CCSD(T)//ωB97X-D3(BJ) run on PCl⁻ formation by electron attachment to gas-phase POCl with loss of a neutral oxygen atom (remark: not checked against measurements) finished: minimum energy thermochemically required for the reaction at 0 K = 5.35 eV
GGA-PBEsol run on Cu (Fm-3m), interstitial B (remark: not checked against measurements) finished: ΔEf relative to the most stable B site = 0.00 eV
ωB97X-D3(BJ) run on gaseous SnH2(OMe2)⁻, doublet, in loosely held pieces, anion of: (dimethyl ether)dihydridotin finished: distance between the closest pair of tin and hydrogen atoms = 1.797 Å, Sn–O distance = 5.077 Å
r2SCAN+rVV10 run on zb-GaN:Ca,Zr with Ca on 4.17% and Zr on 4.17% of cation sites, σ = 0, single SQS configuration, Ga44Ca2Zr2N48 (remark: the same calculation in HSE06 missed its lab check) finished: computed bandgap (counting any defect levels) = 1.66 eV
r2SCAN ΔSCF run on amorphous In-Ga-Zn oxide (In:Ga:Zn = 1:3:6), Zn atom (neighbours O at 1.95, 2.02, 2.13 and 2.32 Å; H at 1.62 Å; nearest metal Ga at 2.76 Å; 1.62 Å from the defect) at an O vacancy holding one H (charge -1; as H on metal; the missing O was bonded to 2 Ga and 1 Zn; nearest metals Ga at 1.8 Å, Zn at 2.0 Å, Ga at 2.4 Å, Zn at 2.5 Å and Zn at 3.1 Å) (remark: not checked against measurements; a learned potential made the glass; it may ionize in a larger cell; metals trap two of the electrons, and in HSE06 such forms are almost never as stable as charge +1; without the cell's charged background, about 0.2 eV higher per unit of positive charge) finished: Zn 2p core-level shift (CLS) from the mean Zn binding energy in the pristine film = -0.01 eV
GGA-PBEsol run on polar orthorhombic (space group No. 29) Hf0.5Zr0.5O2 with Ge on 6.25% of cation sites and uncompensated V_O on 3.12% of the O sublattice, σ = 0, single SQS configuration, Hf15Zr15Ge2O62 (remark: not checked against measurements) finished: B_VRH = 180 GPa, VRH shear modulus = 94 GPa
r²SCAN run on P-doped Si3Ge (P-4m2) with 4.17% of the Si sites substituted (1.5×10²¹ cm⁻³), ordered alloy, periodic array of neutral dopants, site beside 4 Si, at the undoped r2SCAN lattice, site symmetry -42m, no spin-orbit coupling (remark: not checked against measurements; another form is close in energy, and other methods may prefer it; the sampled k-points may miss some valleys) finished: electron Fermi energy referenced to the conduction band edge = 0.503 eV
r2SCAN+rVV10 run on tungsten substituted on the hafnium site at the 180° domain wall on (010) in ferroelectric Pca2_1 HfO2, tetragonal mode in antiphase across the wall, in-register polar layers (Pbca-like), +2 charge state, defect position (0, 0, 0) in nonpolar parent cell units, one defect every 106 Å² of wall, wall motion via oxygen crossing the cation layer (remark: not checked against measurements; uncorrected for its images' field, which can attract the wall) finished: activation energy of the single wall step that crosses the defect, taken in the easier direction = 1.578 eV, Ea for the wall step through the defect, harder direction = 1.593 eV, overall DW propagation barrier across the defect site (easier direction) = 1.788 eV, overall migration barrier of the domain wall past the defect in the harder direction = 1.788 eV
HSE06 ΔSCF on r2SCAN+rVV10 geometries run on hydroxylated m-HfO2(-111) slab with 2.3 singly coordinated and 2.3 bridge-bonded OH groups per nm² of surface, C atom (in C6H18N3Zr; bonded to 3 H and N; one of 6 alike) of reacted Zr(NMe2)4 (split into C6H18N3Zr (on Hf and O) and C2H7N (with H from the slab, with no bond to the surface)), 0.76 nm⁻² coverage (remark: not checked against measurements; other products may be lower) finished: ΔEb(C 1s) vs. gas-phase Zr[N(CH3)2]4 (C bonded to 3 H and N) = -0.09 eV
DD-r2SCAN run on IGZO (InGaZnO4) (P2/m), (Zn_Ga–H_i) defect complex, cation-ordered structure, total magnetic moment 1 μB for q = +1 and 0 μB for q = 0 (remark: such barriers missed their lab check, and real ones can be far lower) finished: classical barrier for electron capture at charge state +1 (configuration-coordinate diagram) = 0.81 eV
ωB97M-V/SMD//B3LYP-D4 run on H3PO4-assisted hydrolysis of the Si–F bond in Si(OSiH3)3–F (a cluster model of fluorinated SiO2) in aqueous solution, with 3 extra explicit water molecules and 1 M etchant, via an associative route (remark: this method missed its lab check; in ωB97M-V/SMD it lies below a neighboring minimum, so is no barrier from that side) finished: Gibbs energy ΔG of transition state 2 (transfer of hydrogen) relative to the infinitely separated reactants at 25 °C = 57.1 kJ mol⁻¹
rev-vdW-DF2 run on RuCl4 on Ru(0001) (remark: this method missed its lab check) finished: adsorbate binding energy (negative = attractive) = -6.16 eV, formation energy w.r.t. Ru(s) + HCl(g) + H2(g) = -4.24 eV
HSE06-D3(BJ)//r2SCAN+rVV10 run on adsorbate-free InN(11-20), reaction Be (adatom) + In (top layer) → Be (top layer) + In (adatom) (an adatom's exchange into the top layer), 1.40 nm² simulation cell (remark: not checked against measurements; its electronic state is in doubt) finished: activation energy = 0.74 eV, reverse barrier from an intermediate = 3.08 eV, effective energy barrier (largest climb from any state to any later state on the path) = 0.74 eV
r²SCAN run on metallic rhodium (Rh) (Fm-3m), fully relaxed (111)[-1-12] shear deformation finished: τ_true at shear strain γ = 1.4% = 2.05 GPa, τ_true at shear strain γ = 3.5% = 5.17 GPa, τ_true at shear strain γ = 7% = 10.3 GPa, τ_true at shear strain γ = 10.5% = 14.9 GPa, τ_true at shear strain γ = 14% = 18.5 GPa, τ_true at shear strain γ = 17.5% = 20.3 GPa
HSE06-D3(BJ)//r2SCAN+rVV10 run on clean InP(110), reaction Sb (adatom) + P (top layer) → Sb (top layer) + P (adatom) (an adatom's exchange into the top layer), 1.47 nm² cell (remark: not checked against measurements) finished: reaction energy, E(products) − E(reactants) = 0.74 eV
LDA run on anatase (TiO2)_8 containing 6 substitutional Ge at Ti positions, one SQS supercell relaxed to zero stress, C2/m symmetry, parent anatase axes, a ≤ b (remark: not checked against measurements) finished: lattice constant a = 3.686 Å, lattice parameter b = 3.699 Å, unit-cell dimension c = 9.225 Å, formula-unit volume = 31.44 Å³, maximum angular distortion of the unit cell from 90° = 0.1 deg
r2SCAN with HSE06 band edges + a polaron self-interaction correction run on tetragonal barium titanium oxide (P4mm), Y_Ti center (remark: the perfect host is probably unstable at 0 K; less sure for a partly filled d or f shell; the host's gap is unsure; this method missed its lab check) finished: acceptor level (-/0) above Ev = 0.35 eV, acceptor level (-/0) below Ec = 2.96 eV
HISS run on near-interface V_O, amorphous HfO2 on 1L WSe2, distance from interface 1 into the amorphous HfO2: 2.0 Å (remark: one site in one model; shallow levels aren't counted; the defect moves or rebonds away from this site; includes a wider rearrangement of the stack; a lower structure may be missing) finished: energetically favored charge state across the whole bandgap of monolayer (ML) WSe2 = 2 e
a collision-limit estimate on ωB97M(2)//PBE0-D3(BJ) run on gas-phase reaction RhCp(C2Me2)(CO) → RhCp(CO) + butyne, C2Me2: 2-butyne, butyne: 2-butyne (remark: not checked against measurements; a ground state's spin is unsure) finished: log10 of the upper limit to the high-pressure-limit rate constant (s⁻¹) at 200 °C = -2.9, log10 of the upper limit to the high-pressure-limit rate constant (s⁻¹) at 300 °C = 0.8, log10 of the upper limit to the high-pressure-limit rate constant (s⁻¹) at 400 °C = 3.5
r2SCAN+rVV10 run on CF4 on F-terminated monoclinic ZrO2(-111), 18.0 F per nm², non-dissociative adsorption, θ = 0.75 nm⁻² (remark: the surface is metastable, as it has a lower form) finished: total Bader charge summed over the adsorbate atoms, net of nuclear charge = 0.00 e, vacuum level shift ΔE_vac due to adsorption = -0.15 eV
ωB97M-V/SMD//B3LYP-D4 with 12 explicit outer waters run on dication [Hf(C2H5NO2)(OH)2(H2O)3]²⁺ in water, pentagonal bipyramidal, singlet, ligand bound by 2 carboxyl O, protonated at amine N; ligand, in any protonation state: glycinate finished: sum of IAO charges on the outer-shell water molecules = 0.52 e
optB88-vdW//rev-vdW-DF2 run on splitting of SiI2CH3* into CH3* and SiI2* on the TaSi2(10-12) surface with silicon as the outermost layer (remark: not checked against measurements) finished: reaction energy E_rxn, non-interacting separate adsorbates = 0.21 eV
RPBE//r2SCAN+rVV10 run on Cl-terminated Si(111) surface, one Cl atop each top Si atom, after F substitution of 2.6 Cl nm⁻², removal of one surface atom as SiF2(g), in-plane supercell area: 1.15 nm2 (remark: not checked against measurements; an upper bound) finished: energy cost of removal at the easiest site found, with any ligands abstracted from the surface = 4.48 eV
ωB97X-D3(BJ) run on intermediate complex in the ligand exchange CuCl + Al(C2H5)3 → Cu(C2H5) + Al(C2H5)2Cl in the gas phase, spin multiplicity 1, containing both the breaking and the forming bonds finished: Cu–Cl separation for the bond that undergoes scission in the reaction = 2.22 Å, Mayer bond order (MBO) of the Cu–Cl bond cleaved during the reaction = 0.63, Al–C separation for the bond that undergoes scission in the reaction = 2.31 Å, Mayer bond order (MBO) of the Al–C bond cleaved during the reaction = 0.39, Cu–C distance (bond formed in the reaction) = 2.01 Å, bond order (Mayer) of the Cu–C bond formed on going from reactants to products = 0.70